Simulation summary

orthorhombic GaScBa2Te5 (space group Cmc2_1, #36) by r2SCAN+rVV10 shifted to the HSE06 gap => calculated onset above band gap 0.10 eV, onset of direct absorption at 10 per μm 2.53 eV, direct absorption at 589 nm 6.5 per μm, efficiency of an ideal solar cell 0.5 μm thick by direct absorption 28.9 %
rhombohedral NpU3Na4N8 (space group R-3m, #166) by r2SCAN shifted to the HSE06 gap => calculated onset above band gap 0.04 eV, onset of direct absorption at 10 per μm 2.39 eV, direct absorption at 589 nm 0.57 per μm, efficiency of an ideal solar cell 0.5 μm thick by direct absorption 19.8 %
orthorhombic GePS (space group Pnna, #52) by r2SCAN+rVV10 shifted to the HSE06 gap => calculated onset above band gap 0.20 eV, onset of direct absorption at 10 per μm 3.23 eV, direct absorption at 589 nm 0.00 per μm, efficiency of an ideal solar cell 0.5 μm thick by direct absorption 8.1 %
Ni2In-type SrH2 by r2SCAN shifted to the HSE06 gap => calculated onset above band gap 1.80 eV, onset of direct absorption at 10 per μm 4.08 eV, direct absorption at 589 nm 0.00 per μm, efficiency of an ideal solar cell 0.5 μm thick by direct absorption 0.0 %